According to r²SCAN+U, Mn12O7F17 (#1) has a [1−10]-direction electron mass of 4.0 m₀.
According to r²SCAN, CrPd8Pt2 (#12) has a maximum ρλ over the transport axes of 9.70 ×10⁻¹⁶ Ω m² and a spin polarization of the current of 6 %.
At the r²SCAN level, Zr2ZnAl (#65) shows a partial DOS of Zr 4d states at EF per eV and Zr atom of 1.11, a partial DOS of Zn 3d states at EF per eV and Zn atom of 0.012 and a partial DOS of Al 3p states at EF per eV and Al atom of 0.28.
At the r²SCAN level, VPt (P4/mmm) shows a real permittivity ε′ at 633 nm of 11 and an imaginary relative permittivity (2nk) at 633 nm of 40.